First-principles data

Within r2SCAN, Ba2Fe2Ge2N (space group C2/m) is found to have a magnitude of e²qQ/h at the N site of 0.864 MHz and a highest zero-field quadrupole resonance frequency of the N nuclei of 0.696 MHz.